{"compound": "Ge1 Ni1 O6 Y2", "space_group": "P2_1/c, monoclinic", "method": "r2SCAN+U", "atomic volume [Å3/atom]": 10.9}